Computed values

* Zr2Pt2S6TeSe in Cm: HSE06+D3(BJ) (remark: doubtful: it includes the strain energy of another functional's geometry) excess enthalpy over a mechanical mixture of P3m1 ZrPtS3Te and P3m1 ZrPtS3Se -0.336 meV atom⁻¹